We ran r2SCAN+rVV10 on an isolated slab with 5 metal-atom layers built from bulk ferroelectric Pca21 HfO<sub>2</sub> in the (111) orientation (polar axis c, with 2 × (OH⁻ added on the positive face and H⁺ added on the negative face) per 45 Å² cell) (remark: not checked against measurements) and found that its mean bond length of O bound to 3 cations (at the polarization's positive face) is 2.15 Å, its mean Bader charge of O bound to 3 cations (at the polarization's positive face) is -1.34 e, its mean bond length of O bound to 4 cations (at the polarization's positive face) is 2.18 Å, its mean Bader charge of O bound to 4 cations (at the polarization's positive face) is -1.33 e, its mean bond length of OH bound to 2 cations (at the polarization's positive face) is 2.21 Å and its mean Bader charge of OH bound to 2 cations (at the polarization's positive face) is -0.71 e.